Calculated properties

DFT (r2SCAN) predicts that KCuH3 (space group I4/mcm) (remark: doubtful: the cells may differ in a second way, such as a distortion that only some of them made, so their differences needn't come from the stated change; without LO-TO splitting) has a highest-frequency Γ mode without LO–TO splitting of 1587 cm^-1.